First-principles data

Formula & Space group & Theory & Result \\
\hline
Ba3MnU2S9 & P-3m1 & r2SCAN+rVV10 & electron density of states mass 2.8 m_e; effective density of conduction states at 300 K 1.2e+20 per cm³; distance to the next conduction band of its spin 0.15 eV; hole mass 19 m_e; hole density of states mass 16 m_e; effective density of valence states at 300 K 1.6e+21 per cm³ \\
Li2CdPuCl8 & P2/m & HSE06 & theoretical least direct gap 2.16 eV \\
Sb2OS2 & C2/m & r2SCAN+rVV10 & theoretical least direct gap with spin-orbit coupling 1.45 eV \\
RbEu(SeO4)2 & C2/m & r2SCAN shifted to the HSE06 gap & refractive index at 589 nm (along b) 1.61; refractive index at 589 nm (nearly perpendicular to the bc plane) 1.62; refractive index at 589 nm (at 3° from c) 1.64 \\